{"compound": "(101̄0)-oriented iridium trifluoride surface", "space_group": "#167", "system": "thickness t = 4.3 Å", "method": "r2SCAN+rVV10", "remark": "doubtful: it includes the strain energy of another functional's geometry", "surface energy [J/m2]": 1.26}
{"compound": "KHBr₂", "space_group": "#140", "method": "r²SCAN", "energy of formation [eV/atom]": -1.24}